Simulation summary

| formula | symmetry | system | method | remark | initial-state Hf 4f core-level binding energy shift relative to the pristine crystal for an atom 2.6 Å from the defect center [eV] | initial-state Hf 4f core-level binding energy shift relative to the pristine crystal for an atom 2.8 Å from the defect center [eV] | initial-state Hf 4f core-level binding energy shift relative to the pristine crystal for an atom 3.0 Å from the defect center [eV] |
|---|---|---|---|---|---|---|---|
| monoclinic HfO2 | P2_1/c | Lu-vacancy pair (Lu_Hf–V_O), q = -1, 4-fold coordinated O site, host O–Hf bond lengths 2.14–2.25 Å | r2SCAN | such values missed their lab check, which had only other elements; the frozen core may make Hf's shifts 10 to 20% too large | -0.51 | -0.54 | -0.31 |